Calculated properties

When CaSrBa₂ (#65) is calculated with rSCAN, the calculated band gap is 0.00 eV. When NaKSeS (P3m1) is calculated with DFT-LDA, the hole mass (harmonic mean over directions) is 1.271 m_e. We ran DFT (PBEsol) on Si₄GeSn₃ (#8) (-1% uniaxial strain along [100]) and found that its density of states within about 0.2 eV of the Fermi level is 0.040 states/eV per atom, its energy relative to the unstrained cell is 0.833 meV/atom and its uniaxial stress, positive in tension is -1.048 GPa. When CrLaSi₂ (#63) is calculated with HSE06 hybrid DFT (remark: not the ground state; without LO-TO splitting), the highest zone-center phonon frequency is 389 cm⁻¹. We ran HSE06 hybrid DFT on ZrLi₂KCsTe₄ (#3) (on the lattice of CsKLi2ZrSe4) and found that its calculated smallest direct gap is 2.149 eV. When BaLaNi2P2 (P-3m1) is calculated with r2SCAN meta-GGA, the density is 6.121 g/cm³, the mean distance to the nearest neighbour is 2.610 Å, the lattice constant a is 4.000 Å, the lattice constant c is 8.920 Å and the mean distance from the P site to its 3 nearest neighbours is 2.309 Å. We ran r2SCAN meta-GGA on AgSn2 (Fm-3m) (-1.6% biaxial strain in the (111) plane) and found that its volume is 25.8 Å³ per atom. When TiAl3-type InPd₃ (#139) (+2% biaxial strain in the (110) plane) is calculated with PET-OMAD-S (machine-learned potential) (remark: without LO-TO splitting), the highest zone-center phonon frequency is 192 cm⁻¹. We ran vdW-DF3-opt1 on PdCu2In (P4/mmm) and found that its calculated band gap is 0.00 eV. We ran r2SCAN meta-GGA on Al₂Ga₂PAs₃ (#160) and found that its density is 4.203 g/cm³, its mean distance to the nearest neighbour is 2.417 Å, its lattice constant a is 3.973 Å, its lattice constant c is 38.95 Å and its mean distance from the Ga site to its 4 nearest neighbours is 2.423 Å. When Ti2InN (P63/mmc) is calculated with rev-vdW-DF2, the density of states within about 0.2 eV of the Fermi level is 0.585 states/eV per atom. When MoVTi₂N₂ (#44) (-3% uniaxial strain along [001], other dimensions held) is calculated with HSE06 hybrid DFT, the density of states within about 0.2 eV of the Fermi level is 0.407 states/eV per atom, the energy relative to the unstrained cell is 9.471 meV/atom and the uniaxial stress, positive in tension is -9.172 GPa. When CuRb₃I₂ (#71) (+0.5% biaxial strain in the (001) plane) is calculated with DFT (PBEsol) (remark: without LO-TO splitting), the highest zone-center phonon frequency is 80 cm⁻¹. When AuCuRb₂C₄ (#47) (at 1.5 GPa) is calculated with HSE06 hybrid DFT, the lattice constant a is 4.912 Å, the lattice constant b is 5.155 Å, the lattice constant c is 7.782 Å, the density is 4.040 g/cm³, the mean distance to the nearest neighbour is 1.896 Å and the shortest distance from C to its first shell of neighbours is 1.231 Å. We ran DFT (PBEsol) on Ga₂Li₂S₃Se (#5) (+6.75% shear strain between [001] and [010]) and found that its energy relative to the unstrained cell is 6.557 meV/atom and its shear stress is 1.528 GPa. When TlLi₂I₃ (#115) (at 2 GPa) is calculated with vdW-DF3-opt1, the calculated smallest direct gap is 3.099 eV.